solid Li2(hmds)2(C4H10O)2 (C4H10O has SMILES CCOCC), molecular crystal, space group P-4n2, 2 formula units per primitive cell by PBE0-D4//rev-vdW-DF2 (remark: the same calculation in rev-vdW-DF2 missed its lab check on differences between like compounds; melting and decomposition are ignored; this method overstates metal-organics' vapor pressures, on average over tenfold; a very soft mode may overstate the entropy and pressure) → log10 vapour pressure (Pa) at 25 °C -3.1, log10 vapour pressure (Pa) at 125 °C 2.3, log10 vapour pressure (Pa) at 175 °C 4.1, log10 vapour pressure (Pa) at 225 °C 5.5, sublimation temperature T<sub>sub</sub> at a vapour pressure of 1 mmHg 394 K